H/Si(111), reaction AsH3(g) + H* → AsH2* + H2(g) (exchange with a surface group; the two bonds swap partners) at a surface Si atom, 1.15 nm² cell
functional: HSE06-D3(BJ)//r2SCAN+rVV10
remark: not checked against measurements
ΔE‡ relative to the adsorbed reactants: 1.98 eV
barrier height measured from the separated reactants: 1.76 eV
ΔE‡_rev (adsorbed products → TS): 2.36 eV
overall energy barrier including desorption (largest rise from any state to a subsequent one): 1.98 eV

a-Ta2O5 (4.7 OH/nm²), reaction O-H* + RuCp2 → O-Ru(C5H5)* + CpH (RuCp2 = bis(cyclopentadienyl)ruthenium), 1.27 nm² cell
functional: rev-vdW-DF2//r2SCAN+rVV10
remark: r2SCAN+rVV10 missed its lab check on barriers; one patch of a glass that a learned potential made; the slab has a lower form
energy barrier with respect to the adsorbed state: 1.34 eV
energy of the transition state with respect to the separated reactants: 0.38 eV

otherwise adsorbate-free Ge(001)-(2×1), reaction SiH2* → SiH* + H* (decomposition of an adsorbed fragment; the group's H moves to a surface Ge atom that is bonded to its site) bridging neighbouring atoms of two dimers in one row (Ge and Ge), 2.56 nm² cell
functional: RPBE//r2SCAN+rVV10
remark: r2SCAN+rVV10 missed its lab check on barriers
E_act: 1.13 eV
reverse barrier: 0.64 eV

α-quartz SiO2(10-10) with 7.6 vicinal silanols per nm², reaction O-H* + HfCl4 → O-HfCl3* + HCl (first ligand exchange), 1.31 nm² cell
functional: ωB97M-V//r2SCAN+rVV10
remark: r2SCAN+rVV10 missed its lab check on barriers; a lower path may exist
activation energy with respect to the adsorbed reactant: 0.70 eV
E_TS − E(separated reactants): -0.36 eV
ΔE‡_rev (adsorbed products): 0.02 eV
overall energy barrier including desorption (largest rise from any state to a later one): 0.70 eV

amorphous WO3 with 4.1 × 10¹⁴ OH/cm² (model of W native oxide), reaction O-H* + MoO2Br2 → O-MoO2Br* + HBr, 1.46 nm² cell
functional: r2SCAN+rVV10
remark: this method missed its lab check on barriers; one patch of a glass that a learned potential made
energy barrier with respect to the adsorbed state: 0.66 eV
energy of the transition state with respect to the separated reactants: -0.13 eV

2×1-reconstructed clean Si(001) surface at −3.0% biaxial in-plane strain, reaction S (adatom) + Si (top layer) → S (top layer) + Si (adatom) (an adatom's exchange into the top layer), 2.22 nm² cell
functional: r2SCAN+rVV10
remark: not checked against measurements
E_act: 1.58 eV
reverse barrier: 0.82 eV
energetic span δE, max(E_j − E_i) with state j after state i: 1.58 eV

Cu native-oxide surrogate, Cu2O(100) with 5.6 bridging OH per square nanometer, reaction Ru(tmm)(CO)3 → Ru(tmm)(CO)2* + CO (Ru(tmm)(CO)3 = tricarbonyl(trimethylenemethane)ruthenium), 1.43 nm² cell
functional: optB88-vdW//r2SCAN+rVV10
remark: r2SCAN+rVV10 missed its lab check on barriers; the saddle may be that of another motion
energy barrier with respect to the adsorbed state: 1.41 eV
energy of the transition state with respect to the separated reactants: 0.66 eV

bare (110) face of molybdenum, reaction C6H6 → C6H5* + H* (by C-H scission), 1.12 nm² cell
functional: optB88-vdW//r2SCAN+rVV10
remark: r2SCAN+rVV10 missed its lab check on barriers
energy barrier with respect to the adsorbed state: 0.89 eV
energy of the transition state with respect to the separated reactants: -1.43 eV